Computed values

amorphous In-Ga oxide (In:Ga = 1:5), O atom (neighbours Ga at 1.81 Å (which has 3 O), Ga at 1.89 Å (4 O), In at 2.12 Å (6 O); 3.2 Å from the defect) at an O vacancy (charge +1; the missing O was bonded to 3 Ga; nearest metals Ga at 1.8 Å, Ga at 2.2 Å, Ga at 2.4 Å, Ga at 3.4 Å and Ga at 3.5 Å)
functional: HSE06 on r2SCAN geometries
remark: a learned potential made the glass; this form is never the stable one in HSE06
atomic s spin population ρ_s in the PAW sphere: 0.006 electrons
atomic p spin population (PAW sphere): 0.071 electrons

a-InGaZnO4, Zn atom (neighbours O at 1.89, 1.93, 2.02 and 2.20 Å; H at 1.75 Å; nearest metal Ga at 2.96 Å; 1.75 Å from the defect) at interstitial H (charge 0; as H on metal; nearest metals Zn at 1.8 Å, Zn at 2.3 Å, In at 3.2 Å, Ga at 3.2 Å and In at 3.3 Å)
functional: r2SCAN meta-GGA
remark: a learned potential made the glass; the structure isn't a minimum in HSE06; this form is never the stable one in HSE06
atomic s spin population ρ_s in the PAW sphere: -0.014 electrons
atomic p spin population (PAW sphere): 0.017 electrons
d-projected spin population within the atomic PAW sphere: 0.088 electrons

amorphous indium gallium zinc oxide with an atomic ratio of In:Ga:Zn = 1:3:6, O atom (neighbours Ga at 1.81 Å (which has 3 O), Zn at 1.87 Å (4 O), Zn at 1.91 Å (4 O); 2.89 Å from the defect) at an O vacancy (charge +1; the missing O was bonded to 2 Ga and 2 Zn; nearest metals Ga at 1.8 Å, Zn at 2.2 Å, Zn at 2.4 Å, Ga at 3.0 Å and Zn at 3.1 Å)
functional: r2SCAN meta-GGA
remark: a learned potential made the glass; it may ionize in a larger cell; this form is never the stable one in HSE06
atomic s spin population ρ_s in the PAW sphere: 0.008 electrons
atomic p spin population (PAW sphere): 0.038 electrons

amorphous indium gallium zinc oxide with an atomic ratio of In:Ga:Zn = 5:1:3, In atom (neighbours O at 2.06, 2.12, 2.21, 2.23, 2.28 and 2.57 Å; nearest metal In at 3.18 Å; 4.34 Å from the defect) at an O vacancy (charge +1; the missing O was bonded to 4 In; nearest metals In at 2.0 Å, In at 2.3 Å, In at 2.4 Å, In at 2.6 Å and In at 3.7 Å)
functional: r2SCAN meta-GGA
remark: a learned potential made the glass; it may ionize in a larger cell; this form is never the stable one in HSE06
atomic s spin population ρ_s in the PAW sphere: 0.004 electrons
atomic p spin population (PAW sphere): 0.001 electrons
d-projected spin population within the atomic PAW sphere: 0.000 electrons

a-Ga2O3, O atom (neighbours Ga at 1.83 Å (which has 4 O), Ga at 1.92 Å (3 O), Ga at 1.94 Å (4 O); 2.78 Å from the defect) at an O vacancy holding one H (charge 0; as H on metal; the missing O was bonded to 3 Ga; nearest metals Ga at 1.8 Å, Ga at 1.9 Å, Ga at 2.1 Å, Ga at 3.1 Å and Ga at 3.3 Å)
functional: LAK on r2SCAN geometries
remark: a learned potential made the glass; this form is never the stable one in HSE06
atomic s spin population ρ_s in the PAW sphere: 0.005 electrons
atomic p spin population (PAW sphere): 0.037 electrons

amorphous In-Zn oxide (In:Zn = 1:1), O atom (neighbours Zn at 2.14 Å (which has 4 O), In at 2.22 Å (5 O), In at 2.26 Å (6 O), In at 2.28 Å (6 O); 3.08 Å from the defect) at an O vacancy (charge +1; the missing O was bonded to 4 In; nearest metals In at 1.9 Å, In at 2.2 Å, In at 2.7 Å, In at 2.7 Å and Zn at 3.1 Å)
functional: r2SCAN meta-GGA
remark: a learned potential made the glass; it may ionize in a larger cell; this form is never the stable one in HSE06
atomic s spin population ρ_s in the PAW sphere: 0.005 electrons
atomic p spin population (PAW sphere): 0.045 electrons

amorphous In-Ga oxide (In:Ga = 1:1), O atom (neighbours In at 2.10 Å (which has 7 O), In at 2.10 Å (5 O), In at 2.17 Å (4 O), In at 2.28 Å (7 O); 2.95 Å from the defect) at an O vacancy (charge +1; the missing O was bonded to 3 In and 1 Ga; nearest metals Ga at 2.1 Å, In at 2.1 Å, In at 2.3 Å, In at 2.5 Å and Ga at 3.3 Å)
functional: LAK on r2SCAN geometries
remark: a learned potential made the glass; this form is never the stable one in HSE06
atomic s spin population ρ_s in the PAW sphere: 0.007 electrons
atomic p spin population (PAW sphere): 0.057 electrons

a-Ga-Zn-O (cation ratio Ga:Zn = 2:1), Ga atom (neighbours O at 1.84, 1.86, 1.96 and 1.99 Å; nearest metal Zn at 2.58 Å; 1.98 Å from the defect) at an O vacancy (charge +1; the missing O was bonded to 1 Ga and 2 Zn; nearest metals Zn at 1.5 Å, Ga at 2.0 Å, Zn at 2.8 Å, Ga at 3.0 Å and Zn at 3.1 Å)
functional: LAK on r2SCAN geometries
remark: a learned potential made the glass; this form is never the stable one in HSE06
atomic s spin population ρ_s in the PAW sphere: 0.035 electrons
atomic p spin population (PAW sphere): 0.066 electrons
d-projected spin population within the atomic PAW sphere: 0.018 electrons